{"compound": "PtGeTe", "space_group": "P213", "method": "HSE06", "calculated band gap [eV]": 0.50}
{"compound": "Na₇BiO₆", "space_group": "R3", "method": "r2SCANh", "calculated band gap [eV]": 2.68}